Simulation summary

RPBE gives H2S adsorbed on bare TiC(100) (coverage 0.82 per nm², reacted: split into SH (on C and Ti) and H (on C), 1 S-H bond opened) (remark: the same calculation in r2SCAN+rVV10 missed its lab check; other products may be lower) a reactive adsorption energy relative to the gas-phase molecule (negative = exothermic) of -0.38 eV.